Task: estimate the optB86b-vdW on r2SCAN geometries result for dissolved Ti in Ta4N5 [I4/m] (rich limits set by the pure elements or spontaneous vacancies, ignoring other compounds) (remark: not checked against measurements).
Answer: Ta-rich equilibrium activation enthalpy of interstitial diffusion, with its most stable site as the zero of energy 5.23 eV and N-rich equilibrium activation enthalpy of interstitial diffusion, with its most stable site as the zero of energy 7.76 eV

Task: estimate the PBEsol on r2SCAN geometries result for Ge solute in molybdenum hemicarbide [Pbcn, #60] (rich limits set by the pure elements or spontaneous vacancies, ignoring other compounds) (remark: not checked against measurements).
Answer: Mo-rich equilibrium activation enthalpy of interstitial diffusion, with its most stable site as the zero of energy 3.10 eV and C-rich equilibrium activation enthalpy of interstitial diffusion, with its most stable site as the zero of energy 3.40 eV

Task: estimate the r2SCAN result for Mg solute in iridium(IV) oxide [P4_2/mnm, #136] (rich limits set by the pure elements or spontaneous vacancies, ignoring other compounds) (remark: not checked against measurements; this route is in doubt).
Answer: Ir-rich equilibrium activation enthalpy of interstitial diffusion, with its most stable site as the zero of energy 3.13 eV and O-rich equilibrium activation enthalpy of interstitial diffusion, with its most stable site as the zero of energy 5.98 eV

Q: What does PBEsol on r2SCAN geometries give for Mg solute in titanium monosilicide [Pnma, #62] (rich limits set by the pure elements or spontaneous vacancies, ignoring other compounds) (remark: not checked against measurements)?
A: The Ti-rich equilibrium activation enthalpy of interstitial diffusion, with its most stable site as the zero of energy is 6.06 eV and the Si-rich equilibrium activation enthalpy of interstitial diffusion, with its most stable site as the zero of energy is 6.46 eV.